Simulation summary

amorphous SiO2 with 4.1 OH per nm², F atom (in a molecule with no bond to the surface; bonded to Si; accepting an H bond from O) of intact adsorbed SiMe3F, coverage 0.69 per nm²
functional: r²SCAN on r²SCAN+rVV10 geometries
remark: one small patch, and a learned potential made the glass; the surface is metastable, as it has a lower form
Bader charge of F (ground state): -0.87 e
Bader charge of F (with the core hole, counting its charge): -0.05 e
adsorbate's gain of Bader electrons with the core hole (which overstates the charge transfer): 0.06

isolated slab with 8 metal-atom layers built from bulk non-polar Pbcn Hf0.5Zr0.5O2 in the (101) orientation, Miller indices referred to a 4.9 × 5.7 × 5.2 Å cell, alternating Hf and Zr planes, 2 H2O adsorbed per 41 Å² cell on each surface
functional: one-shot HSE06 on r²SCAN+rVV10 orbitals and geometries
remark: not checked against measurements; it may have no barrier to the lower form; sensitive to the arrangement of H; only metastable; the k-mesh can miss a band edge
ionisation energy (face with the higher vacuum level): 7.77 eV
ionisation energy (face with the lower vacuum level): 7.64 eV
electron affinity (face with the higher vacuum level): 1.44 eV
electron affinity (face with the lower vacuum level): 1.31 eV
calculated band gap (counting any surface states): 6.3 eV

the aqueous cleavage of the Si-N bond of SiF3-N(SiH3)2 (a cluster model of silicon nitride) by HF2⁻, 6 further explicit waters, etchant at 1 mol/L, associative path
functional: ωB97M-V/SMD//B3LYP-D4
remark: this method missed its lab check
electronic energy of the fourth transition state relative to the separated reactants (Si-N breaks): -101.1 kJ/mol
electronic energy of the product complex relative to the separated reactants: -120.8 kJ/mol

hydroxylated monoclinic HfO2(-111), with 2.3 terminal OH and 2.3 bridging OH per nm², C atom (bonded to 2 H, N and C) of intact adsorbed HNEtMe, coverage 0.76 per nm²
functional: PBEsol ΔSCF on r²SCAN+rVV10 geometries
remark: not checked against measurements
core-level C 1s binding-energy shift (relative to C bonded to 2 H, N and C in gaseous HNEtMe): -0.52 eV

beta-gallia in C2/m, monoclinic, Na_Ga, Ga site in a shell of 6 O, mean radius 2.00 Å, charge states +1 and 0 with net moments of 1 μB and 0 μB respectively
functional: r²SCAN
remark: the spin is unsure; the host also self-traps holes; such energies were too low in their lab check
vertical photoionization energy (hole release from charge +1): 0.82 eV

SiH3SiH2 adsorbed on Si-terminated Mo3Si(110) precovered with 8.9 Si per nm², 1.35 nm² cell
functional: r²SCAN+rVV10//rev-vdW-DF2
remark: the same calculation in rev-vdW-DF2 missed its lab check on clean surfaces; an adsorbate has partly split
change in adsorption energy from the clean surface (positive if weaker): 1.10 eV

Ta-substituted cubic SrTiO3 (Pm-3m) ([Ta] = 1.0×10²¹ cm⁻³, 6.25% of Ti sites), periodic dopants in the neutral charge state, lattice vectors of the r2SCAN-relaxed undoped host, spin-orbit effects omitted
functional: LAK on r²SCAN geometries
remark: the same calculation in HSE06 missed its lab check; forms that distort the whole host were lower
calculated change in the band gap (undoped host with as many electrons in jellium): 0.090 eV
optical effective mass (undoped host with as many electrons in jellium): 0.772 m_e
unscreened plasma energy (undoped host with as many electrons in jellium): 1.37 eV

reduced-density amorphous InGaZnO4 (ρ = 4.75 g cm⁻³), O atom (neighbours Ga at 1.84 Å (which has 4 O), In at 2.17 Å (6 O), In at 2.19 Å (3 O); 2.91 Å from the defect) at an O vacancy holding one H (charge 0; as H on metal; the missing O was bonded to 2 In and 1 Zn; nearest metals In at 2.1 Å, Zn at 2.2 Å, In at 2.4 Å, Ga at 3.1 Å and Ga at 3.8 Å)
functional: HSE06 on r²SCAN geometries
remark: a learned potential made the glass; it may ionize in a larger cell; this form is never the stable one in HSE06
net s spin on the atom (in its PAW sphere): 0.014 electrons
net p spin on the atom (in its PAW sphere): 0.039 electrons

amorphous In-Ga-Zn oxide (In:Ga:Zn = 3:2:1), O atom (neighbours In at 2.06 Å (which has 5 O), In at 2.09 Å (5 O), In at 2.10 Å (6 O); 2.58 Å from the defect) at an O vacancy holding one H (charge -1; as H on metal; the missing O was bonded to 3 In; nearest metals In at 1.9 Å, In at 2.0 Å, In at 2.4 Å, In at 3.0 Å and Ga at 3.5 Å)
functional: r²SCAN
remark: such values missed their lab check; a learned potential made the glass; metals trap two of the electrons, and in HSE06 such forms are almost never as stable as charge +1; the sign means little, as η is near 1
quadrupole coupling C_Q of ¹⁷O: -3.59 MHz
field-gradient asymmetry η: 0.84

bixbyite indium sesquioxide in Ia-3, cubic, (Al_In + W_In) complex, charge +3, C1 symmetry, atom: the defect's Al, with 5 O as neighbours
functional: r²SCAN
single-atom (Einstein) wavenumber (stiffest axis, with all other atoms held): 448 cm-1
single-atom (Einstein) wavenumber (middle axis, with all other atoms held): 378 cm-1
single-atom (Einstein) wavenumber (softest axis, with all other atoms held): 332 cm-1

pristine ruthenium (0001) substrate, N atom (in C8H24N4Ta; bonded to 2 C and Ta, and to Ru of the surface; N-C 1.46 to 1.47 Å, N-Ta 2.08 Å, N-surface Ru 2.25 Å) of reacted Ta(NMe2)5 (split into C8H24N4Ta (on Ru) and C2H6N (on Ru)), at a coverage of 0.99/nm²
functional: PBEsol ΔSCF on r²SCAN+rVV10 geometries
remark: not checked against measurements; other products may be lower
core-level N 1s binding-energy shift (relative to N bonded to 2 C and Ta in gaseous Ta(NMe2)5, a mean over 5 such atoms, after adding the adsorbate-free surface's work function): 1.21 eV

cubic aluminium antimonide in F-43m, cubic, Al-site Be in the core of the 30° Al-core Shockley partial, Burgers vector 1/6⟨112⟩, line along ⟨110⟩, glide plane (111), core structure: glide set, with its core atoms paired along the line, one defect per 17.5 Å of line
functional: HSE06 on r²SCAN geometries
remark: not checked against measurements
most stable charge state (at the core, Fermi level at mid-gap): -1 e
most stable charge state (in the bulk, Fermi level at mid-gap): -1 e

hexagonal lanthanum(III) oxide in P-3m1, trigonal, (N_O + N_O) complex, charge +3, spin 1/2, on the O site with 4 La at a mean 2.39 Å and the O site with 4 La at a mean 2.39 Å, about Ci symmetry, nucleus: La with 6 O at 2.34 to 2.64 Å and 1 N at 2.99 Å, 2.99 Å from the atom with the most spin, mean of 2 alike
functional: r²SCAN on HSE06 geometries
remark: the isotropic part lacks core polarization
isotropic ¹³⁹La hyperfine coupling a: -4.45 MHz
axial ¹³⁹La hyperfine coupling b (A∥ = a + 2b): -0.43 MHz

grain-boundary diffusion of Ru in the Σ9 (114)[1-10] symmetric tilt boundary of bcc Mo
functional: RPBE
remark: the same calculation in r2SCAN missed its lab check
migration barrier of the pair of substitutional Ru and a vacancy on Mo sites (along [1-10]): 1.24 eV
migration barrier of the pair of substitutional Ru and a vacancy on Mo sites (along [22-1]): 1.65 eV
migration barrier of the Ru interstitial or interstitialcy (along [1-10]): 1.20 eV
migration barrier of the Ru interstitial or interstitialcy (along [22-1]): 2.06 eV

C atom migration along the coincidence-matched Ir(111)/TiN(111) heterointerface with Ti-terminated TiN, 16:13 lattice match, 13.9° rotation, strains of 0.8% and 0.8% in TiN
functional: RPBE
remark: the same calculation in r2SCAN missed its lab check; an idealized interface; metastable, as the host can rebuild around the defect
activation energy including any defect formation (along [-101]): 2.50 eV
activation energy including any defect formation (along [1-21]): 2.50 eV
activation energy in the easiest direction minus the bulk's: 1.01 eV
activation energy in the easiest direction minus the bulk's, plus the segregation energy: -0.99 eV

Hf-doped wurtzite ZnO with Hf on 4.17% of cation sites and charge-compensating vacancies on 4.17% of cation sites, zero external stress, single Zn44Hf2O48 SQS cell, lowest-lying free (unconstrained) switching path found, 48-f.u. cell
functional: HSE06 on r²SCAN+rVV10 geometries
remark: not checked against measurements
switching barrier: 80.7 meV per formula unit